Computed values

Compound  Space group  Theory  Result
MnNi15Zn4(115) surface  #123  DFT-r2SCAN  adsorption energy of H2O by r2SCAN -0.55 eV; adsorption energy of NH3 by r2SCAN -0.83 eV; adsorption energy of H2O less that of NH3 by r2SCAN 0.28 eV
Y2CSe(10-14) surface  #166  the study of adsorption in HSE06 (starting from r2SCAN's structures)  adsorption energy of CO by HSE06 -2.21 eV
AuPO4  #15  a search for surface states (r2SCAN)  calculated reach of empty surface states into the gap 0.14 eV; calculated reach of filled surface states into the gap 0.08 eV; calculated part of the gap that surface states fill 0.22 eV
NbSn  Cmcm  DFT-r2SCAN  volume 20.3 Å³ per atom
ZnGaAlO4  Imma  DFT-HSE06  calculated least direct gap 5.18 eV; calculated band gap with spin-orbit coupling 5.10 eV
KLaTe2  R-3m  r2SCAN+rVV10  formation energy -1.75 eV per atom
Zr2ZnGa2(001) surface  #127  the study of adsorption in HSE06 (starting from r2SCAN's structures)  adsorption energy of N by HSE06 -3.52 eV
Y3AlN2  #194  DFT-r2SCAN  elongation of the equilibrium shape 1.41; flatness of the equilibrium shape 1; share of the equilibrium shape on its main form of face 51 %; mean surface energy of the equilibrium shape 1.241 J/m²; formation energy of a 5 nm particle -1.174 eV per atom; sphericity of the equilibrium shape 0.93